{"formula": "inverse Heusler Mn2RuSn", "sg": "F-43m", "xc": "HSE06", "calculated band gap [eV]": 0.00}
{"formula": "NaS", "sg": "P-1", "case": "on the lattice of NaSe", "xc": "vdW-DF-cx", "calculated band gap [eV]": 1.70}
{"formula": "tetragonal LaGeS", "sg": "P4/nmm", "xc": "LDA (VWN)", "calculated band gap [eV]": 0.00}
{"formula": "Ba3Ti2Te6", "sg": "I4/mmm", "xc": "MS-B86bl", "calculated band gap [eV]": 0.00}
{"formula": "monoclinic K3La3S3TeSe2", "sg": "Cm", "xc": "HSE06", "calculated band gap [eV]": 2.91}
{"formula": "triclinic TlTeS", "sg": "P1", "case": "+0.75% biaxial strain in the (001) plane", "xc": "PBEsol", "calculated band gap [eV]": 0.40}
{"formula": "CuZn2Ge", "sg": "P63/mmc", "case": "on the lattice of IrZn2Ge", "xc": "HSE06", "calculated band gap [eV]": 0.00}
{"formula": "orthorhombic ordered SrSe0.25Te0.75", "sg": "Cmmm", "case": "on the lattice of Ca4SeTe3", "xc": "mBEEF", "calculated band gap [eV]": 2.14}